Computed values

Compound	Case	Functional	Remark	Quadrupole coupling C_Q of ¹⁷O [MHz]
a-InGaZnO (In:Ga:Zn = 1:3:2)	O atom (bonded to 2 Ga and 2 Zn; to 1 Ga and 2 Zn without the defect; 3.21 Å from the defect) at an O vacancy (charge 0; the missing O was bonded to 2 Ga and 2 Zn; nearest metals Zn at 1.5 Å, Ga at 1.5 Å, Zn at 2.3 Å, Ga at 2.3 Å and Ga at 3.5 Å)	HSE06 on r²SCAN geometries	such values missed their lab check; a learned potential made the glass	-3.28